Formula & Case & Theory & Remark & H 1s component of the MO hosting the attached electron after geometry relaxation of the anion [%] & S 3p component of the MO hosting the attached electron after geometry relaxation of the anion [%] & O 2p component of the MO hosting the attached electron after geometry relaxation of the anion [%] & S 3s component of the MO hosting the attached electron after geometry relaxation of the anion [%] & Portion of the geometry-optimised anion's extra-electron orbital falling outside the shells occupied in the free atoms [%] & RMS radius of the excess-electron orbital in the relaxed anion [Å] \\
\hline
gaseous SO2H2 & name: dihydridodioxosulfur & ωB97M-V//ωB97X-D3(BJ) & the ion is at best metastable & 47 & 21 & 10 & 10 & 11 & 1.9 \\